Calculated properties

compound; space group; system; functional; remark; result
KSrFe4As4; P4/mmm; -; r2SCAN; -; "highest magnetic moment on any atom 2.89 μ_B; saturation magnetic polarisation J_s 0.00 T; spin polarization ratio at the Fermi energy (absolute value) 0.00 %; magnetic energy difference ΔE = E_other − E_FM (lowest-energy other order) -239 meV per magnetic atom"
CdMgSi2Sb4; I-4, tetragonal; -; HSE06; -; "calculated direct gap E_g^dir 1.26 eV; calculated E_g (with SOC) 1.09 eV"
Tl2Sm; Cmmm, orthorhombic; -; RPBE; -; S adsorption energy (RPBE) -2.19 eV
Nb4AlIn3Bi8O28; P2/m, monoclinic; -; HSE06; -; magnetic moment per atom 0.00 μ_B/atom
GaSe2; Fdd2, orthorhombic; -; r2SCAN; -; V/N 24.9 Å^3/atom
La2ZnO4; Cmce; -; r2SCAN; -; bulk modulus B 135 GPa
ZnIr2Si; P4/mmm, tetragonal; (102) facet; r2SCAN; -; surface energy 1.57 J/m2
Pd13Cu3S7; R3m, rhombohedral; -; RPBE; -; "H adsorption energy (RPBE) -0.22 eV; E_ads of OOH (RPBE) 3.351 eV; difference in adsorption energy (H minus OOH) calculated with the RPBE functional -3.58 eV"
Al2Pd3; I4/mmm, tetragonal; (105) facet; r2SCAN; -; surface energy 1.55 J/m2
SnCu2SeS2; Cmc2_1, orthorhombic; (100) facet; r2SCAN; on (100), next to S; "energy barrier for dissociating gaseous H2 on the surface (r²SCAN) 1.85 eV; E_ads(dissociated H2, adjacent fragments, r2SCAN) 0.47 eV; energy of the H2 dissociation transition state with the r2SCAN functional 1.85 eV"
Cd2OSe; I-42d, tetragonal; -; HSE06; -; calculated E_gap 0.84 eV
ZnRu4P2; I4/mmm, tetragonal; -; r2SCAN; -; V/N 12.8 Å^3/atom
NbZrO4F; P222_1, orthorhombic; -; HSE06; -; calculated direct gap E_g^dir 4.74 eV
SrPdTl2; Cmcm; (130) surface; r2SCAN; -; surface energy 0.59 J/m2
Mg8Hg3SnSe12; P1; -; HSEsol; -; magnetic moment per atom 0.00 μ_B/atom
AlCo5Ca24O36; P-3, trigonal; -; r2SCAN+U; -; "volumetric mass density 3.87 g/cm3; E_hull (compound itself excluded from the hull) 39 meV per atom; density of states at the Fermi level 0.23 per eV per atom"
LaPtAl4; Cmcm; -; r2SCAN; -; V/N 19.6 Å^3/atom
La5Sb4Te; Immm; -; r2SCAN; -; "elastic shear modulus 32 GPa; Young's modulus E 82 GPa"
CoMo2B2; Immm, orthorhombic; (112) facet; r2SCAN; -; "adsorption energy of H2O calculated with the r²SCAN functional -0.83 eV; adsorption energy of NH3 calculated with the r²SCAN functional -1.20 eV; ΔE_ad(H2O) − ΔE_ad(NH3) from DFT with r²SCAN 0.371 eV"
Zr4HfN4; I4/m, tetragonal; (001) facet; r2SCAN; on (001), O next to Zr, H to Hf and Zr; E_ads(dissociated H2O, adjacent fragments, r2SCAN) -2.45 eV
InBiTe2; R-3m, rhombohedral; -; r2SCAN+rVV10; -; formation enthalpy -0.29 eV per atom
Al2Ca3O6; P1, triclinic; -; r2SCAN; -; magnetic moment per atom 0.00 μ_B/atom
Cd2HgTe2Se; Cm, monoclinic; -; r2SCAN+rVV10; -; bulk modulus B 46 GPa
NdCrO3; Pnma; -; r2SCAN+U+rVV10; -; "lowest hole effective mass in any crystal direction 3.64 m₀; hole effective mass in the heaviest direction 4.45 m₀; absolute VBM offset between spin channels 0.00 eV; vertical energy spacing from the valence band edge to the next band below 0.00 eV"